Simulation summary

1. Na4InBr5 (space group I4/m): LDA (remark: doubtful) electron effective mass 0.96 m₀
2. intermetallic V7W6 (space group R-3m): PBEsol (remark: without LO-TO splitting) highest Γ-point phonon frequency 406 1/cm